DFT results

alpha-LiGaO2(11-20) (space group R-3m), 7.3 Å film | SevenNet-0 (machine-learned potential) | surface energy: 1.38 J/m2
Ni2SbTe2 (space group P63/mmc), (11-20) surface, 7.8 Å film | MACE-MPA-0 (machine-learned potential) | surface energy: 0.75 J/m2
CGeSi6(11-20) (space group P3m1), 7.4 Å film | PET-MAD-S 1.6 (machine-learned potential) | surface energy: 0.96 J/m2
CuAl3(010) (space group R-3m), 5.6 Å film | PBEsol | surface energy: 1.15 J/m2
Ta2Si(101) (space group I4/mcm), 9.8 Å film | PBE | surface energy: 2.59 J/m2
HgZnSSe(11-20) (space group P3m1), 4.0 Å film | PBE (remark: doubtful: it includes the strain energy of another functional's geometry) | surface energy: 0.15 J/m2
ReSi (space group P213), (001) surface, 9.5 Å film | PBEsol | surface energy: 2.69 J/m2
MnSn2(101) (space group I4/mcm), 4.1 Å film | LDA (remark: doubtful: it includes the strain energy of another functional's geometry) | surface energy: 1.09 J/m2
PtPdGeSi (space group P21/m), (010) surface, 5.4 Å film | PBEsol | surface energy: 1.49 J/m2
HfZrNbN3 (space group I4mm), (110) surface, 6.7 Å film | PBEsol | surface energy: 1.65 J/m2
rock salt LiCl(110), 3.6 Å film | r2SCAN | surface energy: 0.30 J/m2
Ta2O5(001) (space group C2/m), 3.4 Å film | LDA | surface energy: 1.07 J/m2
FeGe2 (space group I4/mcm), (101) surface, 7.5 Å film | PBE (remark: not the ground state; doubtful: it includes the strain energy of another functional's geometry) | surface energy: 0.99 J/m2
Ga3AsSb2(100) (space group I-4m2), 6.3 Å film | PBE+D3(BJ) (remark: doubtful: it includes the strain energy of another functional's geometry) | surface energy: 0.70 J/m2
ZrMoTe8(100) (space group P422), 6.6 Å film | revPBE (remark: doubtful: it includes the strain energy of another functional's geometry) | surface energy: 0.09 J/m2
wolframite-type ScTaO4 (space group P2/c), (010) surface, 11.4 Å film | r²SCAN+rVV10 (remark: doubtful: it includes the strain energy of another functional's geometry) | surface energy: 1.25 J/m2
BaFe2P2O8(100) (space group P-1), 12.1 Å film | r2SCAN (remark: doubtful: it includes the strain energy of another functional's geometry) | surface energy: 0.58 J/m2
tetragonal HfO2(100), 5.3 Å film | LDA (remark: doubtful: it includes the strain energy of another functional's geometry) | surface energy: 2.14 J/m2
InGa2AsSb2(11-20) (space group P3m1), 4.3 Å film | PBE+D3(BJ) (remark: doubtful: it includes the strain energy of another functional's geometry) | surface energy: 0.55 J/m2
NiCu2(010) (space group Immm), 14.1 Å film | PBEsol | surface energy: 2.19 J/m2
W3Ge2Si4(100) (space group C2/m), 12.0 Å film | PBE | surface energy: 2.07 J/m2
rock salt MgO(110), 9.0 Å film | PBE+D3 (remark: doubtful: it includes the strain energy of another functional's geometry) | surface energy: 2.56 J/m2 [measured: MgO (Fm-3m): mean surface energy = 1 J/m² (298 K, in vacuum or inert gas)]
Pt2GeSi (space group Pmma), (100) surface, 5.0 Å film | PBE | surface energy: 0.58 J/m2
TaNb2N3(10-10) (space group R32), 8.9 Å film | PBE | surface energy: 2.93 J/m2
Li2Mg(100) (space group Cmcm), 7.3 Å film | MEAM (force field) | surface energy: 0.49 J/m2
MnP-type NiGe(001), 5.7 Å film | optB88-vdW (remark: doubtful: it includes the strain energy of another functional's geometry) | surface energy: 1.47 J/m2
InGa2As2Sb(11-20) (space group P3m1), 4.3 Å film | PBEsol | surface energy: 0.42 J/m2
SnSb(100) (space group I-4m2), 11.9 Å film | PBEsol | surface energy: 0.34 J/m2
gamma-LiFeO2(001) (space group I41/amd), 8.4 Å film | PBE (remark: not the ground state) | surface energy: 0.50 J/m2
Mg2AsI(11-20) (space group R3m), 4.5 Å film | PBE+D3 (remark: doubtful: it includes the strain energy of another functional's geometry) | surface energy: 0.40 J/m2
TiNbCu4(110) (space group Amm2), 7.7 Å film | WC (remark: doubtful: it includes the strain energy of another functional's geometry) | surface energy: 2.46 J/m2
Ta2Nb3CN4(110) (space group I4/mmm), 6.6 Å film | PBE (remark: doubtful: it includes the strain energy of another functional's geometry) | surface energy: 1.41 J/m2